| Crystal | Case | Functional | Remark | Result |
|---|---|---|---|---|
| gas-phase reaction TiBr$_4$ + CH$_3$CH$_2$OH → Ti(CH$_3$CH$_2$O)Br$_3$ + HBr | - | PW6B95-D3(BJ)//ωB97X-D3(BJ) | the same calculation in ωB97M-V missed its lab check on activation energies | activation enthalpy at 298 K relative to the separated reactants on the singlet surface 16.8 kJ/mol |
| hexagonal lanthanum oxide | Ti$_\text{La}$ defect, charge 0, spin 1/2, about Cs symmetry, nucleus: O with 1 Ti at 1.98 Å and 3 La at 2.36 to 2.37 Å, 1.98 Å from the atom with the most spin | PBEsol on HSE06 geometries | - | ¹⁷O Fermi contact term 1.50 MHz; ¹⁷O anisotropic hfi parameter (A∥ − a)/2 -6.89 MHz; Voronoi spin population of the atom 0.046 electrons |
| amorphous InGaO_x (In/Ga = 3/1) | Ga atom (bonded to 5 O; to 4 O without the defect; 3.78 Å from the defect) at an O vacancy (charge 0; the missing O was bonded to 3 In and 1 Ga; nearest metals In at 1.5 Å, In at 2.4 Å, Ga at 2.5 Å, In at 2.6 Å and In at 2.8 Å) | HSE06 on r2SCAN geometries | such values missed their lab check; a learned potential made the glass; it may ionize in a larger cell; includes a lasting rearrangement of the glass | C_Q(⁷¹Ga) 21.7 MHz |
| free-standing (211) slab of antipolar orthorhombic (Pbca) ZrO$_2$ with 5 cation layers | indices w.r.t. 10.1×5.3×5.1 Å cell, O swapped for 2 F on both sides, 4× per side per 91 Å² | r2SCAN+rVV10 | not checked against measurements | relative change in interlayer spacing from the bulk value for cation layers 1 and 2 (layer 1 at the surface, mean of the two faces) 0.0 %; relative change in interlayer spacing from the bulk value for cation layers 2 and 3 (layer 1 at the surface, mean of the two faces) 0.0 % |